First-principles data

La3 Tl1 in Pm-3m, No. 221, +1.2% (001) biaxial strain
functional: DFT-PBEsol
average DOS within approximately ±0.2 eV of the Fermi level: 1.333 states/eV per atom
mean Fermi velocity ⟨v_F⟩: 2.866 10⁵ m/s
E_strain: 1.249 meV atom⁻¹
mean in-plane normal stress in the tension-positive convention: 0.625 GPa